Al<sub>4</sub>Cu<sub>2</sub>Fe (R3m), R3m atomic arrangement with 50% mixed pairs by PET-OMat-S (machine-learned potential) -> energy difference ΔE with respect to the R-3m arrangement having 100% dissimilar-atom pairs 48.48 meV atom⁻¹
CuNi<sub>5</sub>Sb<sub>2</sub> (R3m), R3m atomic arrangement with 75% mixed pairs by DFT-HSE06 (remark: doubtful: it includes the strain energy of another functional's geometry) -> energy difference ΔE with respect to the R-3m arrangement having 100% dissimilar-atom pairs 87.19 meV atom⁻¹